DFT results

We ran PBEsol ΔSCF on r2SCAN+rVV10 geometries on a surface O atom (bonded to 2 Zr, and to Mo of the adsorbate; 0.1 Å above the adsorbate-free surface's top heavy atom) beside intact adsorbed MoOCl4 on bare monoclinic-phase ZrO2 (-111) substrate (surface coverage 0.75 nm⁻²) (remark: its lab check passed, but had no case like this; partly dissociated, with a bond stretched by over 18%) and found that its O 1s core-level binding energy (CLBE, from the surface's pre-adsorption vacuum level, aligned to one measured peak) is 536.12 eV and its O 1s core-level shift with respect to the substrate line is 0.78 eV.
When a surface O atom (bonded to 2 Ga, and to Si of the adsorbate; 0.2 Å above the adsorbate-free surface's top heavy atom) beside reacted SiMe3Cl (split into C3H9Si (on O) and Cl (on Ga)) on bare β-Ga2O3 (010) surface (surface coverage 0.73 nm⁻²) is calculated with PBEsol ΔSCF on r2SCAN+rVV10 geometries (remark: its lab check passed, but had no case like this; the surface is metastable, as it has a lower form; other products may be lower), the O 1s core-level binding energy (CLBE, from the surface's pre-adsorption vacuum level, aligned to one measured peak) is 537.48 eV and the O 1s core-level shift with respect to the substrate line is 1.05 eV.
When an O atom (bonded to O, and to 2 Hf of the surface) of intact adsorbed O3 on bare monoclinic-phase HfO2 (001) substrate (surface coverage 0.95 nm⁻²) is calculated with HSE06 ΔSCF on r2SCAN+rVV10 geometries (remark: its lab check passed, but had no case like this; the surface is metastable, as it has a lower form; at best metastable, as a reacted form is lower; a bond of the surface opens; less sure, as electrons probably drifted into a level that the hole pulls down), the O 1s core-level binding energy (CLBE, from the surface's pre-adsorption vacuum level, aligned to one measured peak) is 537.63 eV and the O 1s core-level shift with respect to the substrate line is 1.58 eV.
When a surface O atom (bonded to H and 2 La; donating an H bond to S; 0.1 Å below the adsorbate-free surface's top heavy atom; one of 2 alike) beside reacted H2S (split into SH (on La) and H (on O)) on (0001) face of hexagonal-phase La2O3 after hydroxylation, with OH at an areal density of 10.0 nm⁻² (surface coverage 0.83 nm⁻²) is calculated with HSE06 ΔSCF on r2SCAN+rVV10 geometries (remark: its lab check passed, but had no case like this; one of several forms of this termination; the surface is metastable, as it has a lower form; other products may be lower; a little less sure, as it converged slowly), the O 1s core-level binding energy (CLBE, from the surface's pre-adsorption vacuum level, aligned to one measured peak) is 533.52 eV.
When a surface O atom (bonded to H and Si, and to Co of the adsorbate; donating an H bond to O; 0.3 Å below the adsorbate-free surface's top heavy atom) beside the adsorbed product of the step Co(CO)3(NO) → Co(CO)2(NO)* + CO on α-cristobalite SiO2(101) with 4.9 single silanols per nm² (coverage 0.61 per nm²) is calculated with PBEsol ΔSCF on r2SCAN+rVV10 geometries (remark: its lab check passed, but had no case like this; the product may have lower forms), the O 1s core-level binding energy (CLBE, from the surface's pre-adsorption vacuum level, aligned to one measured peak) is 539.03 eV and the O 1s core-level shift with respect to the substrate line is 1.09 eV.
When a surface O atom (bonded to H and 2 Al, and to Hf of the adsorbate; donating 2 H bonds to O; level with the adsorbate-free surface's top heavy atom) beside the adsorbed product of the step O-H* + HfI4 → O-HfI3* + HI on hydroxyl-covered (0001) face of alpha-Al2O3 bearing 15.3 bridged OH groups per square nanometre (surface coverage 0.73 nm⁻²) is calculated with HSE06 ΔSCF on r2SCAN+rVV10 geometries (remark: its lab check passed, but had no case like this; the product may have lower forms), the O 1s core-level binding energy (CLBE, from the surface's pre-adsorption vacuum level, aligned to one measured peak) is 536.24 eV and the O 1s core-level shift with respect to the substrate line is 2.09 eV.
When a surface O atom (bonded to H and Zn; accepting an H bond from O; 0.6 Å above the adsorbate-free surface's top heavy atom) beside intact adsorbed SiMe3(NMe2) on hydroxylated wurtzite ZnO(0001) surface with 5.6 OH per nm² in bridge sites (surface coverage 0.92 nm⁻²) is calculated with r2SCAN ΔSCF on r2SCAN+rVV10 geometries (remark: its lab check passed, but had no case like this; the slab has an unscreened polarization field; the slab's own field lowers the top's lines by roughly 0.2 eV against the substrate's; a bond of the surface opens), the O 1s core-level binding energy (CLBE, from the surface's pre-adsorption vacuum level, aligned to one measured peak) is 533.66 eV, the O 1s core-level shift with respect to the substrate line is 0.38 eV and the initial-state contribution to the O 1s core-level shift relative to the substrate peak is -0.74 eV.
We ran RPBE ΔSCF on r2SCAN+rVV10 geometries on an O atom (bonded to C and Al, and to Cu of the surface; one of 2 alike) of intact adsorbed Al(OMe)3 on bare Cu(111) (coverage 1.14 per nm²) (remark: its lab check passed, but had no case like this) and found that its EB(O 1s) (EF = 0, calibrated to one experimental line) is 531.11 eV.
We ran RPBE ΔSCF on r2SCAN+rVV10 geometries on an O atom (in OH; bonded to H, and to 2 Al of the surface) of the adsorbed product of the step H2O → OH* + H* (H2O dissociates at a bond to H) on bare Al(111) slab (surface coverage 0.91 nm⁻²) (remark: its lab check passed, but had no case like this; the product may have lower forms) and found that its EB(O 1s) (EF = 0, calibrated to one experimental line) is 531.92 eV.